At the DFT (r2SCAN) level, ZrPd5Ga (P4/mmm) (+1% uniaxial strain along [001]) shows a calculated VBM–CBM gap of 0.00 eV.
At the TM level, Y6ScInN8 (P2/m) (-0.8% uniaxial strain along [100]) shows a calculated VBM–CBM gap of 0.53 eV.
Experimentally, SnO (P4/nmm) has a band gap of 0.7 eV. At the r2SCAN+rVV10 level, SnO (Pmn21) shows a calculated VBM–CBM gap of 1.64 eV.
Experimentally, Lu2O3 (cubic, Ia-3) has a band gap of 5.8 eV. At the PBEsol0 level, A-type Lu2O3 (P-3m1) shows a calculated VBM–CBM gap of 6.19 eV.
According to PBEsol0, KCd2Zn2As3 (R-3m) has a calculated VBM–CBM gap of 1.07 eV.
According to hybrid DFT (HSE06), Cu2SnO4 (C2/m) (on the lattice of Cd2SnO4) has a calculated VBM–CBM gap of 0.00 eV.
According to hybrid DFT (HSE06), Mg3ZnPb2S4Se2 (P1) (+1.5% biaxial strain in the (001) plane, other dimensions held) has a calculated VBM–CBM gap of 2.63 eV.
According to DFT (LDA), Cs2TaOBr5 (I4mm) has a calculated VBM–CBM gap of 1.84 eV.
According to HSE12s, AuHg4 (I4/mmm) (on the lattice of AuAg4) has a calculated VBM–CBM gap of 0.00 eV.
According to HSE12, ScCuZnAl (F-43m) has a calculated VBM–CBM gap of 0.00 eV.
At the HSEsol level, Zr3Si5C8 (P3m1) shows a calculated VBM–CBM gap of 1.36 eV.
At the hybrid DFT (HSE06) level, AuCuZn4 (C2/m) shows a calculated VBM–CBM gap of 0.00 eV.